DFT results

## AuCu3 (space group Pmm2, no. 25)
EAM (force field) results
bulk modulus: 120 GPa
experiment: AuCu3 (phase not stated): bulk modulus 151.8 GPa (300 K, cubic, from single-crystal elastic constants)

## Cu2ZnSnO4 (space group P-1, no. 2), ordered C2/m structure
HSE06 results
a: 3.172 Å
cell parameter along the b axis: 5.506 Å
c: 6.074 Å
calculated density: 6.177 g/cm3
average nearest-neighbor distance ⟨dNN⟩: 1.904 Å

## SrCu2O2 (space group I41/amd, no. 141), +2% isotropic strain within the (100) plane
r2SCAN results
remark: doubtful: two programs disagree under PBEsol
effective mass of electrons: 1.29 m0

## SrInAlF6 (space group P312)
r2SCAN results
formation energy from the elements: -3.46 eV/atom